Calculations on CH₂F₂ on 1 ML H-capped Si(111) (one H atop each top Si) (molecularly adsorbed at 0.87 per nm²) with ωB97M-V//r2SCAN+rVV10 (remark: not checked against measurements) yield an adsorption energy (negative if bound) of -0.16 eV. With HSE06 on r2SCAN geometries, we obtain for a Zn atom (bonded to 4 O; 2.82 Å from the defect) at interstitial H (charge +1; as a hydroxyl; nearest metals Ga at 2.4 Å, Zn at 2.4 Å, Zn at 2.5 Å, Zn at 2.8 Å and Ga at 2.9 Å) in InGaZnO₄ in the amorphous state (remark: such values missed their lab check; a learned potential made the glass) a quadrupole coupling C_Q of ⁶⁷Zn of 23.9 MHz. With PBEsol ΔSCF on r2SCAN+rVV10 geometries, we obtain for a C atom (in CH3In; bonded to 3 H and In) of reacted InMe3 (split into CH3In (on Ru) and 2 × CH3 (on Ru)) on Ru(0001)-p(2×2)-O (θ = 1/4, hcp sites) (0.99 nm⁻² coverage) (remark: not checked against measurements; other products may be lower) a core-level C 1s binding-energy shift (relative to C bonded to 3 H and In in gaseous InMe3, after adding the adsorbate-free surface's work function) of -0.31 eV. With scalar-relativistic r2SCAN, we obtain for an isolated Na⁰–Hf⁰ atom pair (positive sign corresponds to δ+ on Hf, lowest electronic state obtained) a dipole moment (0.25 Å apart) of -1.22 D, a dipole moment (0.3 Å apart) of -0.56 D, a dipole moment (0.35 Å apart) of -1.71 D, a dipole moment (0.4 Å apart) of -2.31 D, a dipole moment (0.45 Å apart) of -2.86 D and a dipole moment (0.5 Å apart) of -3.58 D. Calculations on GaN (wurtzite), Mg content 8.33% and Si content 8.33% of cation sites (no applied stress, one quasirandom Ga₄₀Mg₄Si₄N₄₈ supercell, lowest-energy route found for polarity inversion of 48 f.u., path unconstrained) with r2SCAN+rVV10 (remark: not checked against measurements) yield a switching barrier of 106.5 meV per formula unit. Calculations on an isolated B⁰–Sr⁰ atom pair (lowest-lying state found, unrestricted orbitals) with scalar-relativistic r2SCAN yield a net number of unpaired spins (0.9 Å apart) of 1, a net number of unpaired spins (1 Å apart) of 1, a net number of unpaired spins (1.1 Å apart) of 1, a net number of unpaired spins (1.2 Å apart) of 1, a net number of unpaired spins (1.3 Å apart) of 1 and a net number of unpaired spins (1.4 Å apart) of 1. Calculations on the reaction Al(acac)(CH3)* → Al(acac)* + CH3* on Mo(110) (acac: acetylacetonate) with optB88-vdW//rev-vdW-DF2 (remark: the same calculation in rev-vdW-DF2 missed its lab check) yield an activation barrier from the adsorbed reactant of 1.10 eV. With GGA-PBEsol, we obtain for vacancy-assisted diffusion of substitutional manganese on tantalum sites in tantalum (Ta) (Im3̄m) (path: the lowest for long-range travel) (remark: it may have changed its form; this method missed its lab check) a migration barrier at -2% biaxial strain in the (110) plane in the most favourable orientation of 1.630 eV. Calculations on an O atom (of a hydroxyl; neighbours Zn at 2.08 Å (which has 4 O), Zn at 2.08 Å (4 O), Zn at 2.23 Å (4 O); H at 0.971 Å; 0.97 Å from the defect) at interstitial H (charge +1; as a hydroxyl; nearest metals Zn at 2.5 Å, Zn at 2.6 Å, Zn at 2.6 Å, Zn at 2.7 Å and Zn at 2.7 Å) in amorphous In-Zn oxide (In:Zn = 1:1) (1 eV broadening, energy scale calibrated to ZnO's measured peak) with r2SCAN with half a core hole (remark: such values missed their lab check; a learned potential made the glass; the structure isn't a minimum in HSE06; includes a lasting rearrangement of the glass) yield an onset of the O K-edge absorption (where the cross-section reaches 0.25 Mb) of 533.79 eV, a centroid of the O K-edge absorption (over 528 to 548 eV) of 539.79 eV, a peak energy of the O K-edge absorption (1st of 3 peaks) of 535.5 eV, a peak energy of the O K-edge absorption (2nd of 3 peaks) of 536.9 eV and a peak energy of the O K-edge absorption (3rd of 3 peaks) of 543.1 eV. Calculations on V_O near the Al₂O₃/Al₀.₂₅Ga₀.₇₅N(0001) interface (N-face (0001̄) Al₀.₂₅Ga₀.₇₅N/a-Al₂O₃ interface 2, site 3.9 Å into the Al₂O₃, bonded to 4 Al) with HSE (remark: one site in one model; a lower structure may be missing; this method missed its lab check) yield an effective correlation energy U (charge +1) of -1.16 eV. Calculations on HNMe2 adsorbed on α-cristobalite SiO2(101) with 4.9 single silanols per nm² (molecularly adsorbed at 0.61 per nm²) with CCSD(T)-corrected RPA+rSE//r2SCAN+rVV10 (remark: this method missed its lab check) yield an adsorption energy (negative if bound) of -0.81 eV. With detailed balance with unit sticking on r2SCAN+rVV10//rev-vdW-DF2, we obtain for CH2CHOH adsorbed on Ir(111) (remark: the same calculation in rev-vdW-DF2 missed its lab check on binding energies) a log10 of the desorption rate constant in s⁻¹ (200 °C) of -0.6, a log10 of the desorption rate constant in s⁻¹ (300 °C) of 2.7 and a log10 of the desorption rate constant in s⁻¹ (400 °C) of 5.0.